Simulation summary

formula; symmetry; case; method; remark; result
bare W(110) surface; -; "reaction [C2H3O2]* + Hf(NMe2)4 → NMe2* + [C2H3O2]Hf(NMe2)3* (Hf(NMe2)4 = tetrakis(dimethylamido)hafnium) at a full inhibitor layer of acetic acid (bound by AcOH → C2H3O2* + ½ H2; 7.4 per nm²), less one molecule per cell,, 1.48 nm² supercell"; rev-vdW-DF2//r2SCAN+rVV10; "not checked against measurements; from a constrained structure, not a true saddle"; "transition-state energy (relative to the separated reactants) 4.98 eV; activation barrier (from the adsorbed state) 5.42 eV"
pristine (-111) facet of monoclinic-phase HfO2; -; ordered monolayer of the thiol C6HF5S (R-SH → RS* + H*, R = pentafluorophenyl, H* on a surface anion), packing density 3.44 molecules/nm², 3 per supercell; rev-vdW-DF2; -; "mean number of bonds to the surface 2.33 per molecule; mean bond length from the molecule's F to the surface's Hf 2.50 Å; mean bond length from the molecule's S to the surface's Hf 2.91 Å"
Ti(0001) substrate with a pseudomorphic Fe coating; -; 3 ML; r2SCAN+rVV10; the slab's magnetism may be an artefact; "work function 4.20 eV; shortest distance from the first layer to substrate Ti 2.64 Å; magnitude of the top layer's Hirshfeld spin moment per atom 3.20 μB; top layer's d-band centre relative to the Fermi level -1.31 eV"
Nb-O bond breaking by HF(aq) plus H3O⁺(aq) in Nb2O5 modeled as a NbO(OH)2-ONbO(OH)2 cluster; -; 3 further explicit waters, etchant at 1 mol/L, its parts already together, a second alternative to the lowest path found, a path on which the metal first binds the new group; PBE0-D3(BJ)/SMD//B3LYP-D4; "this method missed its lab check; rough, as a constrained structure stands in for a saddle; the metal has fewer neighbors than in many solids, so may react far more easily than its film; the metal may hold too few waters; ωB97M-V's barriers on metals are below measured ones; forms with a further bridge, which can be much lower, were left out"; Gibbs energy barrier at 25 °C (largest rise from the reactants or any minimum reached first) 40.1 kJ/mol
F on O's site in amorphous In-Ga-Zn oxide (In:Ga:Zn = 2:1:2); -; at an O site originally bonded to Ga at 1.90 Å, In at 2.04 Å, In at 2.11 Å, Fermi level at the conduction band minimum, against ½F2 and ½O2; hybrid DFT (HSE06); "a learned potential made the glass; not checked against measurements; one site in one model"; "formation energy (charge +1) -1.26 eV; formation energy (charge -1) 0.30 eV"
otherwise H-covered Si(001)-2×1; -; "band of the B-Cl stretch of Cl bonded to B (mixed with the Si-B stretch of B bonded to two Cl and Si; one mode per cell) at the reacting site after the step BCl3(g) → BCl2* + Cl* (at the two atoms of one dimer (bare Si and bare Si)), 2.4 nm² cell"; DFT-PBEsol; "not checked against measurements; the product may have lower forms; rough, from few k-points"; infrared intensity (per cell, summed over both in-plane directions) 190 km/mol
non-crystalline In–Ga–Zn oxide with [In]:[Ga]:[Zn] = 5:1:3; -; "O atom (bonded to 1 In, 1 Ga and 2 Zn; 3.95 Å from the defect) at an O vacancy holding two H (charge +2; as one H on metal and a hydroxyl; the missing O was bonded to 2 In and 1 Zn; nearest metals In at 2.0 Å, In at 2.1 Å, Zn at 2.3 Å, In at 3.2 Å and Zn at 3.3 Å)"; DFT (r2SCAN); "such values missed their lab check; a learned potential made the glass"; "quadrupole coupling C_Q of ¹⁷O -2.66 MHz; field-gradient asymmetry η 0.50"
the reaction Rh(CH2CHCH)* → Rh* + CH2CHCH* on Si-terminated MnP-type RhSi(011) (axes b < a < c); -; -; optB88-vdW//rev-vdW-DF2; this method puts whole depositions too far uphill; reaction energy (each species adsorbed separately) 0.21 eV
reaction Zr(cyclo[CCHCHCHCH])(N(CH3)2)3* → Zr(N(CH3)2)3* + cyclo[CCHCHCHCH]* on Si-terminated ZrSi2(021) (axes c < a < b); -; -; r2SCAN+rVV10//rev-vdW-DF2; this method puts whole depositions too far uphill; reaction energy (each species adsorbed separately) 0.06 eV
α-Al2O3; R-3c; C substituting for O (CO), lowest formation energy configuration for each q; hybrid DFT (HSE06); not checked against measurements; "relaxation volume (charge -2, Fermi level at the valence band top) 12.3 Å³; relaxation volume (charge -2, Fermi level at the conduction band bottom) -4.2 Å³; slope of the formation energy with tensile biaxial strain in the (001) plane (charge -2, Fermi level at the valence band top) -452 meV/%; slope of the formation energy with tensile strain under uniaxial stress along [100] (charge -2, Fermi level at the valence band top, minimum over orientations) -192 meV/%; slope of the formation energy with tensile strain under uniaxial stress along [100] (charge -2, Fermi level at the valence band top, maximum over orientations) -126 meV/%"
the transition state of the gas-phase abstraction GaF3 + CH3 → GaF2 + CH3F; -; doublet path; ωB97X-D3(BJ); -; "magnitude of the imaginary frequency 900 cm-1; Ga-C distance (additional bond between the two reactants) 3.57 Å; Ga-C Mayer bond order (additional bond between the two reactants) 0.33; total Hirshfeld charge on the first reactant's atoms -0.19 e; net spin population on the first reactant's atoms 0.53"
CuI + CuI fragmentation channel of gas-phase (CuI)2; -; -; PBE0-D3(BJ)//ωB97X-D3(BJ); not checked against measurements; bond dissociation energy at 0 K 2.39 eV
reaction in which Br2 oxidizes the Si-Si bond of the silicon model cluster SiH2(SiH3)-SiH3 in water; -; etchant conc. 1 M, single-step oxidation, 3 added explicit H₂O; PBE0-D3(BJ)/SMD//B3LYP-D4; "this method missed its lab check; a lower path may exist"; "Gibbs energy barrier at 25 °C (largest rise from the reactants or any minimum reached first) 61.6 kJ/mol; log10 of the Eyring rate per bond in s⁻¹ (25 °C, 1 mol/L of etchant) 2.0"
formation of dissolved [Mn(SO4)(H2O)5] from [Mn(H2O)6]²⁺ and SO4²⁻ in water with release of H2O; -; ligand, in any protonation state: sulfate; LC-ωPBE-D3(BJ)/SMD//B3LYP-D4 with no outer waters; "the same calculation in ωB97M-V/SMD missed its lab check; the method's mean absolute error on like measurements is 8.8 log units"; log10 of the binding constant at 25 °C 9.9
single Mn atom on freestanding pristine monolayer 1T-SnS2; -; -; RPBE on r2SCAN+rVV10 geometries; "not checked against measurements; assumes that the spin changes freely"; barrier to pass through the sheet from where it lands 2.27 eV
(100) surface of β-ZrF4; -; reaction Zr* + 4 F* + HNMe2(g) → Zr vacancy + ZrF3(NMe2)(g) + HF(g) at a top Zr atom (originally bonded to 6 F), 1.54 nm² surface cell; rev-vdW-DF2//r2SCAN+rVV10; r2SCAN+rVV10 missed its lab check on which materials etch; overall reaction energy per atom removed 3.65 eV
interstitial O in a non-crystalline In-Ga-Zn mixed oxide (In:Ga:Zn = 5:1:6 by moles of metal); -; at a site where it rests at charge 0 as a peroxide ion, with O bonded to Zn at 2.15 Å, In at 2.26 Å, Zn at 2.45 Å, and O bonded to Zn at 2.01 Å, In at 2.23 Å, Ga at 2.32 Å; HISS; "a learned potential made the glass; not checked against measurements, and a related check on crystals missed; a single hole may be bound too weakly; one site in one model; includes a lasting rearrangement of the glass"; effective correlation energy U -1.84 eV
the reaction Al(CH3)3* + RhCl(CO)2* → Al(CH3)3Cl* + Rh(CO)2* on Al/Rh-terminated RhAl(110); -; -; harmonic transition-state theory on RPBE//rev-vdW-DF2; a pose with a barely broken bond is lower; log10 of the backward rate constant in s⁻¹ (300 °C, per site at unit coverages) 7.7
gaseous COS⁺; -; doublet, cation of: carbonyl sulfide; ωB97X-D3(BJ); -; "C-O distance 1.125 Å; C-S distance 1.635 Å; O-C-S angle 180 degrees"
O migration in bulk fcc Rh; -; -; DFT-PBEsol; the same calculation in r2SCAN missed its lab check; migration barrier of the interstitial O 1.48 eV
gaseous MnCp2; -; name: bis(cyclopentadienyl)manganese; ωB97M-V//ωB97X-D3(BJ); a ground state's spin is unsure; ground-state spin multiplicity 2
SiH4 adsorbed on Mo(110) precovered with 8.9 Cl per nm²; -; 1.12 nm² cell; r2SCAN+rVV10//rev-vdW-DF2; a rough estimate, and no saddle; energy to press the molecule through the layer, relative to the gas 0.68 eV
Rh + Ta system (two neutral atoms in free space); -; spin-polarized (unrestricted), lowest state found; scalar-relativistic r2SCAN; -; "net number of unpaired spins (0.35 Å apart) 2; net number of unpaired spins (0.45 Å apart) 4; net number of unpaired spins (0.5 Å apart) 4; net number of unpaired spins (0.6 Å apart) 4; net number of unpaired spins (0.7 Å apart) 4; net number of unpaired spins (0.9 Å apart) 2"
amorphous InGaZnO4; -; "O atom (bonded to 1 In, 1 Ga and 2 Zn; 3.97 Å from the defect) at an O vacancy (charge +2; the missing O was bonded to 2 Ga and 1 Zn; nearest metals Ga at 2.1 Å, Zn at 2.2 Å, Ga at 2.6 Å, Zn at 3.0 Å and In at 3.2 Å)"; LAK on r2SCAN geometries; "such values missed their lab check; a learned potential made the glass"; quadrupole coupling C_Q of ¹⁷O -2.75 MHz